Q: What does DFT (PBEsol) give for orthorhombic Cs4Mg2SnSi in Amm2, no. 38?
A: The effective mass of electrons is 0.19 m_0.

Task: estimate the r2SCAN+SOC result for neutral antisite tantalum on the palladium sublattice in tetragonal Ta2Nb5Pd in I4/mmm, no. 139 (32-atom cell, from the pure elements).
Answer: formation enthalpy 0.43 eV

Q: What does PET-OMAD-S (machine-learned potential) give for orthorhombic LaCuIn3 in Fmm2, no. 42?
A: The cell volume per atom is 23.3 A^3/atom.

Task: estimate the HLE17 result for a neutral tellurium vacancy defect (next to 1 Mn and 2 Ti) in a sheet of Ti2MnTe6 (27-atom cell).
Answer: DOS within ~0.4 eV of EF 0.414 states/eV per atom, spin polarization P close to the Fermi level 59.37 %, net spin magnetization integrated over the cell 12.71 μB and maximum spin magnetic moment on a single atom 3.880 μB